Calculated properties

Within r2SCAN+U, monoclinic Sr4V4O11 (Pm, monoclinic) (remark: without LO-TO splitting) is found to have a highest zone-center phonon of 744 cm-1.